Simulation summary

compound  space group  case  theory  remark  energy relative to the FM-initialized state [meV per Mn atom]
MnSO4  Cmcm  spins alternating (001) planes  WC  doubtful: it includes the strain energy of another functional's geometry  -23.81
cubic Mn$_{3}$Ga  Fm$\bar{3}$m  AFM stacking of FM (110) layers  DFT-LDA  doubtful: it includes the strain energy of another functional's geometry  -14.52
Mn$_{2}$PCl  P3m1  spin-restricted  DFT (PBE)  doubtful: it includes the strain energy of another functional's geometry  497.8
half-Heusler MnPdSb  -  spin-restricted  AM05  doubtful: it includes the strain energy of another functional's geometry  1896